Calculated properties

* orthorhombic iron tetraboride, Cu dopant on a Fe site (CuFe), on 1 of 8 sublattice sites: r2SCAN lattice parameter along the a axis 4.574 Å, b 5.250 Å, unit-cell parameter c 2.992 Å, average bond length at the dopant site (12 nearest neighbors) 2.180 Å, volume change per atom 1.147 %
* CdHgZnS₃ in P1: rev-vdW-DF2 lattice parameter along the a axis 4.109 Å, b 6.597 Å, unit-cell parameter c 10.02 Å
* Rh₃CuAl₂ in P4/mmm: PBEsol density of states within about 0.4 eV of the Fermi energy 0.604 states/eV per atom
* CaPd₄P₂ in P4₂/mnm, (0 0 1) facet, 7.4 Å thick layer: HISS WF 4.24 eV
* Ta₂RuNiSn₂ in I4̄2d, (1 1 0) facet, 6.4 Å thick layer: TASK calculated bandgap 0.00 eV
* Sc2AsS in R-3m, (11-20) surface, 9.3 Å film: HSE06 (remark: doubtful: it includes the strain energy of another functional's geometry) E_surf 1.21 J/m²
* ordered Ag₃In₀.₂₅Al₀.₇₅ in P4/mmm: r2SCAN lattice parameter along the a axis 4.067 Å, unit-cell parameter c 16.54 Å
* Pd₂NiSe₄ in Imma, neutral missing Ni atom (VNi), 28-atom host supercell, chemical potentials taken from the elemental phases: PET-OMat-S (machine-learned potential) E_f 1.96 eV